Computed values

Calculations on a Sn–Fe defect pair (Sn_Ga–Fe_Ga) in wurtzite GaN (charge +1, spin 5/2, about Cs symmetry, nucleus: Fe with 4 N at 1.95 to 1.99 Å, part of the defect and with the most spin) with DD-PBE0 on HSE06 geometries (remark: transition-metal guests' couplings missed their lab check; the orbital term is left out, and may be large) yield an isotropic ⁵⁷Fe hyperfine coupling a of -14.4 MHz and an axial ⁵⁷Fe hyperfine coupling b (A∥ = a + 2b) of 0.04 MHz.